Calculated properties

clean Cu(111), reaction pyrrole → C4H4N* + H* (by C-H scission), A = 0.88 nm² per cell / optB88-vdW//r²SCAN+rVV10 (remark: not checked against measurements) / ΔE_rxn (separated reactants → adsorbed products, surface annealed) 0.00 eV
diffusion of the Ni vacancy along the Σ5 (210)[001] symmetric tilt grain boundary in CsCl-type NiAl / RPBE (remark: not checked against measurements) / E_seg relative to the same defect in bulk NiAl (negative = bound) -0.05 eV
ZrO2 (polar orthorhombic Pca2₁) doped with Sc on 6.25% of the cation sublattice and charge-balanced by vacancies on 1.56% of O sites, (001) epitaxial film, biaxial strain of -1%, alloy modelled by one Zr30Sc2O63 SQS, spatially uniform switching via a tetragonal structure / r²SCAN+rVV10 / cell volume per cation at the saddle point 33.42 Å³ / theoretical energy band gap (at the transition state) 4.24 eV
an extra Al atom in organosilicate glass (SiCOH) with two methyl groups to three Si, Fermi level at mid-gap / HSE06 on r²SCAN geometries (remark: not checked against measurements; the glass is a bond-switching model) / q of the most stable charge state 1 e
bare α-Al2O3(0001), ordered monolayer of the carboxylic acid C13H26O2 (R-COOH → RCOO* + H*, R = dodecyl, H* on a surface anion), 5.11 molecules per nm², 1 per cell / rev-vdW-DF2 / count of tail torsion angles in the gauche state 0 per cell / average number of bonds to the surface 1 per molecule / length of the bond between the molecule's oxygen atom and the surface aluminum atom 1.79 Å
gaseous RuClBr2, name: dibromochlororuthenium / ωB97M-V without VV10//ωB97X-D3(BJ) / permanent dipole moment 0.38 D
gas-phase dissociation ZrCl4(thf)⁻ → ZrCl4⁻ + THF, thf: tetrahydrofuran / ωB97M-V//ωB97X-D3(BJ) (remark: not checked against measurements) / 0 K dissociation energy 0.55 eV
zinc-blende gallium(III) arsenide [F-43m, No. 216], point defect Au_i / r²SCAN with HSE06 band edges (remark: a lower state may be missing; spin-orbit coupling matters here, and is left out; less sure for a partly filled d or f shell) / charge-state transition level (-1/+1) referenced to the VBM 1.16 eV / charge-state transition level (-1/+1) under the CBM 0.20 eV